Calculated properties

Task: estimate the r2SCAN+rVV10 result for TlIrO3 (P63/mmc).
Answer: formation energy -0.73 eV per atom